| crystal | space group | system | method | Np↑ − Np↓ in the atom's PAW sphere [electrons] |
|---|---|---|---|---|
| α-quartz silica | #154 | C dopant on an O site, charge -1, spin 1/2, about C1 symmetry, nucleus: O with 2 Si at 1.60 to 1.65 Å, 2.81 Å from the atom with the most spin | HSE06 hybrid DFT | 0.021 |